First-principles data

At the GGA-PBEsol level, substitutional zinc in Ni (1 of 27 replaced) shows a DOS within ~0.4 eV of EF of 1.500 states/eV per atom, a spin polarization around the Fermi energy of -60.34 %, a net μ_spin per cell of 14.53 μ_B and a largest atomic spin magnetic moment of 0.609 μ_B.
At the r²SCAN level, In₃GaSb₂N₂ (Pm, No. 6) shows a DOS within ~0.4 eV of EF of 0.141 states/eV per atom.
According to r²SCAN, A15 Zr₃Sn has a DOS within ~0.4 eV of EF of 1.214 states/eV per atom.
At the GGA-PBEsol level, LiFeO2 (I41/amd) shows a DOS within ~0.4 eV of EF of 0.645 states/eV per atom, a spin polarization around the Fermi energy of -47.59 % and a largest atomic spin magnetic moment of 2.688 μ_B. Experimentally, it has an ordered moment of 4.5 μB (tetragonal, for Fe, 77 K).
At the DFT-LDA level, NiAsO₃ (R3m, No. 160) (remark: doubtful) shows a DOS within ~0.4 eV of EF of 0.422 states/eV per atom.
According to GGA-PBEsol, silicon-site aluminum (site 5 of 7) in Co₃Pt₅GeSi₇ (Pm, No. 6) (14.3% Al substitution) has a DOS within ~0.4 eV of EF of 0.265 states/eV per atom.
At the r²SCAN level, a neutral hafnium antisite on the zirconium site in ordered Hf₀.₇₅Zr₀.₂₅C (Pmmm, No. 47) (32-atom supercell) (remark: doubtful) shows a DOS within ~0.4 eV of EF of 0.125 states/eV per atom.
At the r²SCAN level, germanium-site arsenic (5-fold site) in LaIrGe₃ (I4mm, No. 107) (1 of 15 replaced) shows a DOS within ~0.4 eV of EF of 0.297 states/eV per atom.